First-principles data

Formula; Symmetry; System; Theory; Remark; Result
SnWO5; #6; (001) plane strained biaxially by -1.6%; SevenNet-l3i5 (machine-learned potential); -; "E_strain 7.576 meV/atom; mean in-plane normal stress in the tension-positive convention -5.384 GPa"
Ca6SnGeO2; P4/mmm; +2.4% biaxial strain in the (001) plane, other dimensions held; SevenNet-l3i5 (machine-learned potential); -; "E_strain 10.16 meV/atom; mean in-plane normal stress in the tension-positive convention 2.913 GPa"
Ta2Si; I4/mcm; +1.5% biaxial strain in the (001) plane, other dimensions held; PET-OMAD-S (machine-learned potential); -; "E_strain 9.478 meV/atom; mean in-plane normal stress in the tension-positive convention 6.172 GPa"
CdZnTe2; R3m; -3% biaxial strain in the (0001) plane; SevenNet-0+D3(BJ) (machine-learned potential); -; "E_strain 11.65 meV/atom; mean in-plane normal stress in the tension-positive convention -2.019 GPa"
PbSi2CGe2; #156; (0001) plane strained biaxially by -1.6%; rVV10; doubtful; E_strain 4.567 meV/atom
HfZr3O8; #25; (100) plane strained biaxially by -0.8%; DFT-PBE; -; "E_strain 1.176 meV/atom; mean in-plane normal stress in the tension-positive convention -2.077 GPa"
B1 ZnO; -; sheared by +1.5% between the [110] and [001] axes; rigid-ion Morse (force field); -; "E_strain 0.786 meV/atom; τ 1.854 GPa"
cubic InN; -; under uniaxial strain of +2% in the [111] direction, other dimensions fixed; PET-OMat-S (machine-learned potential); -; "E_strain 4.449 meV/atom; uniaxial stress (tension positive) 4.398 GPa"
W3MoS4Se4; #25; (010) plane strained biaxially by -1%; GFN1-xTB (tight binding); -; "E_strain 2.389 meV/atom; mean in-plane normal stress in the tension-positive convention -2.158 GPa"
Ba2SnTiO6; #225; uniaxially strained by -2% along [110]; DFT-PBEsol; -; "E_strain 4.662 meV/atom; uniaxial stress (tension positive) -5.451 GPa"
Ga2TeSe; #160; under biaxial strain of -3.6% in the (0001) plane, other dimensions fixed; rev-vdW-DF2; -; "E_strain 24.60 meV/atom; mean in-plane normal stress in the tension-positive convention -4.162 GPa"
BaPbTi2O6; I4mm; +2% biaxial strain in the (110) plane, other dimensions held; SevenNet-0 (machine-learned potential); -; "E_strain 5.240 meV/atom; mean in-plane normal stress in the tension-positive convention 2.765 GPa"
PbCd5S2Se4; Cm; +1.5% uniaxial strain along [010], other dimensions held; DFT-r2SCAN; -; "E_strain 1.139 meV/atom; uniaxial stress (tension positive) 1.047 GPa"
rhombohedral BaTiO3; R3m; +1.6% uniaxial strain along [0001], other dimensions held; CHGNet 0.3.0+D3(BJ) (machine-learned potential); -; "E_strain 2.500 meV/atom; uniaxial stress (tension positive) 3.422 GPa"
GeSb2STe3; -; 2D form, ε_yy = +3%, other strain components zero, y in-plane and ⊥ shortest lattice vector; DFT-PBEsol; -; "E_strain 4.743 meV/atom; uniaxial stress as force per unit width (positive for tension) 2.561 N/m"
MnZnTiO4; #74; under uniaxial strain of +1.5% in the [001] direction, other dimensions fixed; SevenNet-0 (machine-learned potential); -; "E_strain 1.639 meV/atom; uniaxial stress (tension positive) 2.998 GPa"
Bi2Te; #164; (0001) plane strained biaxially by -0.75%; GFN1-xTB (tight binding); -; "E_strain 0.204 meV/atom; mean in-plane normal stress in the tension-positive convention -0.342 GPa"
SnSiGe2; #156; under uniaxial strain of +3.6% in the [1-100] direction, other dimensions fixed; GFN1-xTB (tight binding); -; "E_strain 8.947 meV/atom; uniaxial stress (tension positive) 3.104 GPa"
FeCoB; #46; (001) plane strained biaxially by -3%; PET-OMat-S (machine-learned potential); -; "E_strain 21.94 meV/atom; mean in-plane normal stress in the tension-positive convention -13.34 GPa"
MgZn2O3; Cmc21; -2% uniaxial strain along [010]; SevenNet-0 (machine-learned potential); -; "E_strain 1.740 meV/atom; uniaxial stress (tension positive) -2.218 GPa"
rutile GeO2; P42/mnm; +1.5% uniaxial strain along [110]; rigid-ion Morse (force field); -; "E_strain 2.746 meV/atom; uniaxial stress (tension positive) 6.128 GPa"
MnP-type NiSi; Pnma; +2% biaxial strain in the (001) plane; GFN1-xTB (tight binding); doubtful: it relaxed to a cell whose proportions differ from the given one's by over 8%; "E_strain 4.281 meV/atom; mean in-plane normal stress in the tension-positive convention 2.373 GPa"
Ba2SrTi3O9; #8; (001) plane strained biaxially by +0.75%; SevenNet-l3i5 (machine-learned potential); -; "E_strain 0.467 meV/atom; mean in-plane normal stress in the tension-positive convention 0.821 GPa"
YSc4Al2N7; #107; under biaxial strain of -2.4% in the (100) plane, other dimensions fixed; DFT-PBE; -; "E_strain 20.46 meV/atom; mean in-plane normal stress in the tension-positive convention -12.51 GPa"
NbW2C2N; #156; (0001) plane strained biaxially by +1%; PET-OMat-S (machine-learned potential); -; "E_strain 5.205 meV/atom; mean in-plane normal stress in the tension-positive convention 7.582 GPa"
Nb3MoSe8; #25; (010) plane strained biaxially by -3%; DFT-r2SCAN; doubtful: it includes the strain energy of another functional's geometry; E_strain 40.70 meV/atom
Al4P3As; #38; (001) plane strained biaxially by -3.6%; PET-OMat-S (machine-learned potential); -; "E_strain 22.41 meV/atom; mean in-plane normal stress in the tension-positive convention -4.830 GPa"
Sn4GeSi7; Pm; -1% biaxial strain in the (001) plane; PET-OMAD-S (machine-learned potential); -; "E_strain 2.071 meV/atom; mean in-plane normal stress in the tension-positive convention -1.385 GPa"
SnSi6C7; #119; (001) plane strained biaxially by -1%; PET-OMat-S (machine-learned potential); -; "E_strain 2.723 meV/atom; mean in-plane normal stress in the tension-positive convention -3.951 GPa"
Ti5CN4; I4/m; +1.6% biaxial strain in the (001) plane; GFN1-xTB (tight binding); -; "E_strain 6.191 meV/atom; mean in-plane normal stress in the tension-positive convention 5.926 GPa"
Li2HgGeO4; #20; uniaxially strained by -1.5% along [010]; DFT-PBEsol; -; "E_strain 0.680 meV/atom; uniaxial stress (tension positive) -1.110 GPa"
CuInC2O6; #148; (0001) plane strained biaxially by +2.25%; PBEsol+D3(BJ); -; "E_strain 6.035 meV/atom; mean in-plane normal stress in the tension-positive convention 4.207 GPa"